Hf4SiC2 (Cmcm) was studied in r²SCAN, where its first-neighbor distance r(Hf–C) equals 2.25 Å and its first-neighbor distance r(Hf–Si) equals 2.63 Å.